1. Bi₂Te₂S (#2), neutral S vacancy (VS), 30 atoms per supercell: GGA-PBEsol mean outward shift of the defect site's first shell of neighbours 0.391 Å, largest shift of a host atom 0.556 Å
2. Al₃InSc₁₂ (#123), substitutional Tl impurity at the Al site (TlAl) (site 2 of 2), 1/6 substitution: HSE density of states within about 0.4 eV of the Fermi level 1.118 states/eV per atom
3. NpNaCO₅ (#31), neutral native O interstitial (Oᵢ), 32 atoms per supercell: GGA-PBEsol largest shift of a host atom 2.591 Å
4. Ag₂KPSe₄ (#121), (100)-oriented surface, t_film = 6.8 Å: PET-OMat-S+D3(BJ) (machine-learned potential) surface energy 0.31 J/m²
5. Ga₄Rh (#114), (101)-oriented surface, t_film = 7.9 Å: MS-B86bl (remark: doubtful) density of states within about 0.2 eV of the Fermi level 0.244 states/eV per atom
6. InMgCsAs₂ (#12), (010)-oriented surface, t_film = 4.4 Å: HSE ionization potential 4.36 eV
7. Hf₅Si₃ (#193), substitutional Co impurity at the Si site (CoSi), 1/12 substitution: HSE density of states within about 0.4 eV of the Fermi level 0.443 states/eV per atom
8. Zn₆HgCdTe₈ (#8), neutral native Cd interstitial (Cdᵢ), relative to the pure elements, supercell of 32 atoms: r²SCAN defect formation energy 0.80 eV
9. Mg2NbIr (F-43m), neutral Mg-on-Nb antisite, 64-atom cell, from the pure elements: PET-OMAD-S (machine-learned potential) defect formation energy -0.58 eV
10. Pt₄CoFe₅ (#47), (110)-oriented surface, t_film = 4.3 Å: optB88-vdW net moment 1.90 μB per atom
11. CoYSb₂ (#129), neutral H in an interstitial position (Hᵢ), relative to the pure elements, supercell of 32 atoms: GGA-PBEsol defect formation energy 0.25 eV
12. RhZrHf₂ (#123), neutral native Zr interstitial (Zrᵢ), relative to the pure elements, supercell of 32 atoms: HSE (remark: doubtful: it includes the strain energy of another functional's geometry) defect formation energy 3.79 eV